Simulation summary

| crystal | space group | case | functional | result |
|---|---|---|---|---|
| orthorhombic titanium monosilicide | Cmmm | (100) slab, film thickness 9.1 Å | PBE | surface energy 1.60 J/m2 |
| cubic ThPt2 | Fd-3m | - | r2SCAN+SOC | density of states within about 0.4 eV of the Fermi level 0.660 states/eV per atom |
| CoTi | - | (110) film, about 8 Å thick, with Ga for the outermost Ti | PBE | density of states within about 0.2 eV of the Fermi level 0.696 states/eV per atom; spin polarisation near the Fermi level -12.13 %; largest spin moment on one atom 0.675 μB |
| TaNb2C3 | I4/mmm | - | SCAN | density of states within about 0.4 eV of the Fermi level 0.308 states/eV per atom |